First-principles data

## orthorhombic ZrSnSe4 in Imma, orthorhombic, neutral point defect Se_{Sn}, vs. pure elements, 24 atoms/cell
PET-OMat-S (machine-learned potential) results
ΔE_f: 1.53 eV

## M'-LuTaO4 in P2/c, (010) surface, 16.2 Å film
DFT-PBE results
E_vac − E_CBM: 3.45 eV